First-principles data

## monoclinic Ca$_2$CmNbO$_6$ in Pc, No. 7
r2SCAN shifted to the HSE06 gap results
photon energy at which the direct absorption coefficient reaches 1 μm⁻¹: 5.13 eV
theoretical absorption threshold measured from the band-gap energy: 0.20 eV
photon energy at which the direct absorption coefficient reaches 10 μm⁻¹: 5.31 eV
direct contribution to the absorption coefficient at 589 nm: 0.00 per μm
theoretical maximum power conversion efficiency of a 0.5 μm thick solar cell from direct absorption: 0.0 %

## orthorhombic ScVO$_4$ in Cmcm, No. 63
r2SCAN shifted to the HSE06 gap results
photon energy at which the direct absorption coefficient reaches 1 μm⁻¹: 4.67 eV
theoretical absorption threshold measured from the band-gap energy: 0.04 eV
photon energy at which the direct absorption coefficient reaches 10 μm⁻¹: 5.24 eV
direct contribution to the absorption coefficient at 589 nm: 0.00 per μm
theoretical maximum power conversion efficiency of a 0.5 μm thick solar cell from direct absorption: 0.0 %

## LaSbO2Se in Cmcm
r2SCAN shifted to the HSE06 gap results
photon energy at which the direct absorption coefficient reaches 1 μm⁻¹: 3.39 eV
theoretical absorption threshold measured from the band-gap energy: 0.28 eV
photon energy at which the direct absorption coefficient reaches 10 μm⁻¹: 3.83 eV
direct contribution to the absorption coefficient at 589 nm: 0.00 per μm
theoretical maximum power conversion efficiency of a 0.5 μm thick solar cell from direct absorption: 1.6 %

## rhombohedral KCeSe$_2$ in R-3m, No. 166
r2SCAN+rVV10 shifted to the HSE06 gap results
photon energy at which the direct absorption coefficient reaches 1 μm⁻¹: 3.14 eV
theoretical absorption threshold measured from the band-gap energy: 0.20 eV
photon energy at which the direct absorption coefficient reaches 10 μm⁻¹: 5.15 eV
direct contribution to the absorption coefficient at 589 nm: 0.00 per μm
theoretical maximum power conversion efficiency of a 0.5 μm thick solar cell from direct absorption: 2.3 %

## rhombohedral NaMnBr$_3$ in R-3, No. 148
r2SCAN+U+rVV10 shifted to the HSE06 gap results
photon energy at which the direct absorption coefficient reaches 1 μm⁻¹: 5.03 eV
theoretical absorption threshold measured from the band-gap energy: 0.29 eV
photon energy at which the direct absorption coefficient reaches 10 μm⁻¹: 5.56 eV
direct contribution to the absorption coefficient at 589 nm: 0.00 per μm
theoretical maximum power conversion efficiency of a 0.5 μm thick solar cell from direct absorption: 0.0 %

## tetragonal BaLuCuFeO$_5$ in P4mm, No. 99
r2SCAN+U shifted to the HSE06 gap results
photon energy at which the direct absorption coefficient reaches 1 μm⁻¹: 3.42 eV
theoretical absorption threshold measured from the band-gap energy: 0.68 eV
photon energy at which the direct absorption coefficient reaches 10 μm⁻¹: 3.42 eV
direct contribution to the absorption coefficient at 589 nm: 0.00 per μm
theoretical maximum power conversion efficiency of a 0.5 μm thick solar cell from direct absorption: 1.2 %

## orthorhombic Rb$_3$Cl$_2$F in Immm, No. 71
r2SCAN+rVV10 shifted to the HSE06 gap results
photon energy at which the direct absorption coefficient reaches 1 μm⁻¹: 6.36 eV
theoretical absorption threshold measured from the band-gap energy: 0.05 eV
photon energy at which the direct absorption coefficient reaches 10 μm⁻¹: 7.42 eV
direct contribution to the absorption coefficient at 589 nm: 0.00 per μm
theoretical maximum power conversion efficiency of a 0.5 μm thick solar cell from direct absorption: 0.0 %

## (C4H6O2N2)(C2H2O4)·2H2O in P-1
r2SCAN+rVV10 shifted to the HSE06 gap results
photon energy at which the direct absorption coefficient reaches 1 μm⁻¹: 5.47 eV
theoretical absorption threshold measured from the band-gap energy: 0.11 eV
photon energy at which the direct absorption coefficient reaches 10 μm⁻¹: 5.69 eV
direct contribution to the absorption coefficient at 589 nm: 0.00 per μm
theoretical maximum power conversion efficiency of a 0.5 μm thick solar cell from direct absorption: 0.0 %

## AgBiMo2O8 in I-4
r2SCAN shifted to the HSE06 gap results
photon energy at which the direct absorption coefficient reaches 1 μm⁻¹: 3.54 eV
theoretical absorption threshold measured from the band-gap energy: 0.10 eV
photon energy at which the direct absorption coefficient reaches 10 μm⁻¹: 3.74 eV
direct contribution to the absorption coefficient at 589 nm: 0.00 per μm
theoretical maximum power conversion efficiency of a 0.5 μm thick solar cell from direct absorption: 1.1 %

## LaYCl6 in R-3
r2SCAN+rVV10 shifted to the HSE06 gap results
photon energy at which the direct absorption coefficient reaches 1 μm⁻¹: 6.17 eV
theoretical absorption threshold measured from the band-gap energy: 0.19 eV
photon energy at which the direct absorption coefficient reaches 10 μm⁻¹: 6.26 eV
direct contribution to the absorption coefficient at 589 nm: 0.00 per μm
theoretical maximum power conversion efficiency of a 0.5 μm thick solar cell from direct absorption: 0.0 %

## triclinic MgGa$_2$VO$_6$ in P1, No. 1
r2SCAN+U shifted to the HSE06 gap results
photon energy at which the direct absorption coefficient reaches 1 μm⁻¹: 3.02 eV
theoretical absorption threshold measured from the band-gap energy: 0.06 eV
photon energy at which the direct absorption coefficient reaches 10 μm⁻¹: 4.75 eV
direct contribution to the absorption coefficient at 589 nm: 0.00 per μm
theoretical maximum power conversion efficiency of a 0.5 μm thick solar cell from direct absorption: 3.4 %

## triclinic ZnFe(CO$_3$)$_2$ in P-1, No. 2
r2SCAN+U shifted to the HSE06 gap results
photon energy at which the direct absorption coefficient reaches 1 μm⁻¹: 4.61 eV
theoretical absorption threshold measured from the band-gap energy: 0.65 eV
photon energy at which the direct absorption coefficient reaches 10 μm⁻¹: 6.24 eV
direct contribution to the absorption coefficient at 589 nm: 0.00 per μm
theoretical maximum power conversion efficiency of a 0.5 μm thick solar cell from direct absorption: 0.0 %

## Na2LiScBr6 in R3
r2SCAN+rVV10 shifted to the HSE06 gap results
photon energy at which the direct absorption coefficient reaches 1 μm⁻¹: 4.66 eV
theoretical absorption threshold measured from the band-gap energy: 0.08 eV
photon energy at which the direct absorption coefficient reaches 10 μm⁻¹: 4.75 eV
direct contribution to the absorption coefficient at 589 nm: 0.00 per μm
theoretical maximum power conversion efficiency of a 0.5 μm thick solar cell from direct absorption: 0.0 %

## hexagonal MgS in P6$_3$/m, No. 176
r2SCAN+rVV10 shifted to the HSE06 gap results
photon energy at which the direct absorption coefficient reaches 1 μm⁻¹: 4.77 eV
theoretical absorption threshold measured from the band-gap energy: 0.10 eV
photon energy at which the direct absorption coefficient reaches 10 μm⁻¹: 5.47 eV
direct contribution to the absorption coefficient at 589 nm: 0.00 per μm
theoretical maximum power conversion efficiency of a 0.5 μm thick solar cell from direct absorption: 0.0 %

## C18H10Cl2N4O4 in P-1
r2SCAN+rVV10 shifted to the HSE06 gap results
photon energy at which the direct absorption coefficient reaches 1 μm⁻¹: 4.47 eV
theoretical absorption threshold measured from the band-gap energy: 0.47 eV
photon energy at which the direct absorption coefficient reaches 10 μm⁻¹: 4.55 eV
direct contribution to the absorption coefficient at 589 nm: 0.00 per μm
theoretical maximum power conversion efficiency of a 0.5 μm thick solar cell from direct absorption: 0.0 %

## rhombohedral KLiAl$_2$Cl$_8$ in R-3, No. 148
r2SCAN+rVV10 shifted to the HSE06 gap results
photon energy at which the direct absorption coefficient reaches 1 μm⁻¹: 7.07 eV
theoretical absorption threshold measured from the band-gap energy: 0.12 eV
photon energy at which the direct absorption coefficient reaches 10 μm⁻¹: 7.83 eV
direct contribution to the absorption coefficient at 589 nm: 0.00 per μm
theoretical maximum power conversion efficiency of a 0.5 μm thick solar cell from direct absorption: 0.0 %

## triclinic C$_{20}$H$_{17}$NO$_2$ in P1, No. 1
r2SCAN+rVV10 shifted to the HSE06 gap results
photon energy at which the direct absorption coefficient reaches 1 μm⁻¹: 3.32 eV
theoretical absorption threshold measured from the band-gap energy: 0.04 eV
photon energy at which the direct absorption coefficient reaches 10 μm⁻¹: 3.34 eV
direct contribution to the absorption coefficient at 589 nm: 0.00 per μm
theoretical maximum power conversion efficiency of a 0.5 μm thick solar cell from direct absorption: 2.1 %

## orthorhombic Cs$_2$FeO$_4$ in Pnma, No. 62
r2SCAN+U shifted to the HSE06 gap results
photon energy at which the direct absorption coefficient reaches 1 μm⁻¹: 3.53 eV
theoretical absorption threshold measured from the band-gap energy: 0.03 eV
photon energy at which the direct absorption coefficient reaches 10 μm⁻¹: 3.63 eV
direct contribution to the absorption coefficient at 589 nm: 0.00 per μm
theoretical maximum power conversion efficiency of a 0.5 μm thick solar cell from direct absorption: 1.1 %